Simulation summary

When an O atom (neighbours Ga at 1.91 Å (which has 3 O), Zn at 2.01 Å (4 O), Zn at 2.09 Å (4 O), Zn at 2.11 Å (4 O); 3.04 Å from the defect) at an O vacancy holding one H (charge 0; as H on metal; the missing O was bonded to 1 Ga and 2 Zn; nearest metals Ga at 1.6 Å, Zn at 1.9 Å, Zn at 1.9 Å, Zn at 2.9 Å and Ga at 3.2 Å) in amorphous GaZnO_x (Ga/Zn = 1/5) is calculated with LAK on r2SCAN geometries (remark: not checked against measurements; a learned potential made the glass; it may ionize in a larger cell; this form is never the stable one in HSE06), the Fermi contact coupling A_iso of ¹⁷O is -54.7 MHz, the oxygen-17 principal hyperfine parameter A of smallest magnitude is -43.6 MHz, the ¹⁷O hyperfine principal value (intermediate in magnitude) is -44.0 MHz and the oxygen-17 principal hyperfine parameter A of largest magnitude is -76.5 MHz.